Simulation summary

When the (11-20) surface of Ga2TeSe (R3m) is calculated with r2SCAN+rVV10, the surface energy γ is 0.68 J/m².